Computed values

Na2ThSb2 (sodium thorium antimonide) (P-3m1, trigonal)
functional: r2SCAN meta-GGA
density: 5.45 g/cm³
energy above competing phases: 6 meV/atom
cohesive energy: 3.46 eV/atom

Cs3AgGe4 (cesium silver germanide) (P-4m2, tetragonal)
functional: r2SCAN meta-GGA
density: 4.33 g/cm³
energy above competing phases: 56 meV/atom
cohesive energy: 2.77 eV/atom

Li2Pd (P-3m1)
functional: r2SCAN meta-GGA
density: 4.79 g/cm³
cohesive energy: 2.77 eV/atom
states at Fermi level: 0.229 per eV per atom

Br2O (Pna2_1, orthorhombic)
functional: r2SCAN+D4
density: 4.02 g/cm³
energy above competing phases: 248 meV/atom

AlOCl (Pca2_1, orthorhombic)
functional: r2SCAN+D4
density: 2.34 g/cm³
energy above competing phases: 33 meV/atom
measured: AlOCl (Pmmn): density = 2.6 g/cm³ (powder, X-ray density, X-ray diffraction)

AcVO4 (actinium vanadium oxide) (I4_1/amd, tetragonal)
functional: r2SCAN meta-GGA
density: 5.79 g/cm³
cohesive energy: 6.55 eV/atom

V5CN4 (P-6m2, hexagonal)
functional: r2SCAN meta-GGA
density: 6.22 g/cm³
cohesive energy: 6.13 eV/atom
states at Fermi level: 0.316 per eV per atom

Na5TaSi2O9 (P4mm, tetragonal)
functional: r2SCAN meta-GGA
density: 3.70 g/cm³
cohesive energy: 5.34 eV/atom

NaHSe (R-3m, rhombohedral)
functional: r2SCAN+rVV10
density: 3.03 g/cm³
cohesive energy: 2.76 eV/atom

MoMn2P12 (molybdenum manganese phosphide) (C2/c, monoclinic)
functional: r2SCAN meta-GGA
density: 4.42 g/cm³
energy above competing phases: 11 meV/atom
cohesive energy: 3.87 eV/atom

BaMgH2F2 (Cmc2_1, orthorhombic)
functional: r2SCAN+rVV10
density: 4.17 g/cm³
energy above competing phases: 27 meV/atom
cohesive energy: 4.03 eV/atom

NaSrSb (P-62m)
functional: r2SCAN meta-GGA
density: 4.03 g/cm³
energy above competing phases: -75 meV/atom
cohesive energy: 2.84 eV/atom